| compound | space group | functional | formation energy [eV per atom] |
|---|---|---|---|
| CrGeSbO6 | P42nm | r2SCAN+U | -1.97 |
| Zr3GaN | Cmcm | r²SCAN | -1.19 |